formula & space group & system & theory & remark & result \\
\hline
tetragonal PbTiO3 & P4mm & Ge substituting for Pb, 1 in 8 & r²SCAN+rVV10 & - & substitution energy E$_{sub}$ 0.94 eV \\
RhPdCu6 & P4/mmm & neutral Rh-on-Cu antisite (next to 8 Cu, 2 Pd and 2 Rh), 32-atom cell & HSE06 & - & density of states N(E) averaged over approximately E$_{F}$ ± 0.4 eV 0.407 states/eV per atom \\
VNi2Te3 & P21/m & - & LDA & - & theoretical energy gap 0.00 eV \\
(110) BaPdTe surface & I4$_{1}$md & 11.4 Å thick film & HSE06 & - & EA 2.62 eV \\
PtS$_{2}$ & R$\bar{3}$m & 2D form, thickness 1 layer & rev-vdW-DF2 & - & CBM effective mass 0.38 m0 \\
Al$_{4}$Si$_{4}$TeSe$_{3}$ & Pm & - & mTASK & doubtful & CBM effective mass 0.60 m0 \\
ZnAlGaSeTe$_{3}$ & P1 & - & r²SCAN & - & polycrystalline shear wave velocity 2.124 km s⁻¹; Debye temperature derived from elastic moduli 228.1 K \\
ZrBrCl & P21/m & sheet, 1 layer & PET-OMat-S+D3(BJ) (machine-learned potential) & - & formation enthalpy -1.67 eV atom⁻¹ \\